DFT results

We ran r2SCAN+rVV10 on a loss peak (mostly the O-H stretch of hydrogen-bonded OH bonded to Ga and In) in the infrared difference spectrum (after less before, reacting groups only, field normal to the surface, 20 cm-1 line width) of the step O-AlCl2* + H2O → O-AlCl(OH)* + HCl (earlier: AlCl3 monomer binds at O-H and loses Cl as HCl) on amorphous InGaZnO4 with 6.9 OH per nm² (1.2 nm² cell) (remark: not checked against measurements; one small patch, and a learned potential made the glass; noisy force constants; the product may have lower forms) and found that its infrared (IR) absorption intensity lost per simulation cell, as for one line of the same height is 15 km/mol.

When a loss peak (mostly the O-H stretch of hydrogen-bonded OH bonded to Si) in the infrared difference spectrum (after less before, reacting groups only, field normal to the surface, 20 cm-1 line width) of the step Zn-O-H* + Hf(NMe2)4 → Zn-O-Hf(NMe2)3* + HNMe2 (earlier: ZnMe2 binds at O-H and loses Me as CH4, then H2O replaces the grafted group's Me with OH, releasing CH4) on alpha-cristobalite SiO2 (101) surface carrying 4.9 × 10¹⁴ single silanols/cm² (1.6 nm² surface cell) is calculated with r2SCAN+rVV10 (remark: not checked against measurements; the product may have lower forms), the infrared (IR) absorption intensity lost per simulation cell, as for one line of the same height is 300 km/mol.

When a loss peak (mostly the Ge-H stretch of GeH bonded to three Ge) in the infrared difference spectrum (after less before, reacting groups only, field normal to the surface, 20 cm-1 line width) of the step Ge-H* + Hf(NMe2)4 → Ge-Hf(NMe2)3* + HNMe2 on fully H-covered Ge(111) surface (one terminal H per first-layer Ge) (1.2 nm² surface cell) is calculated with r2SCAN+rVV10 (remark: not checked against measurements; the product may have lower forms), the infrared (IR) absorption intensity lost per simulation cell, as for one line of the same height is 120 km/mol.

When a loss peak (mostly the N-H stretch of hydrogen-bonded NH2 bonded to Hf and Si; the lower in wavenumber of 2 such) in the infrared difference spectrum (after less before, reacting groups only, field normal to the surface, 20 cm-1 line width) of the step N-H* + N-Hf(NH2)3* → (N)2Hf(NH2)2* + NH3 (earlier: HfCl4 binds at N-H and loses Cl as HCl, then NH3 replaces the grafted group's Cl with NH2, releasing HCl (three times)) on (0001)-oriented β-Si3N4 with 6.0 NH2 and 6.0 NH surface species per nm² (1.5 nm² surface cell) is calculated with r2SCAN+rVV10 (remark: not checked against measurements; the product may have lower forms), the infrared (IR) absorption intensity lost per simulation cell, as for one line of the same height is 16 km/mol.